RhCo₃Ag₂ (Amm2) was studied in HSE06, where its cell volume per atom equals 14.7 Å3/atom.
Within rMS-RPBEl, Ta₃TiMn₈Ga₄ (Pm3̄m) (on the lattice of Ta3TiMn8Al4) (remark: doubtful) is found to have a density of states within about 0.4 eV of the Fermi energy of 0.641 states/eV per atom, a degree of spin polarisation around EF of -92.54 % and a maximum local spin moment of 1.398 μ_B.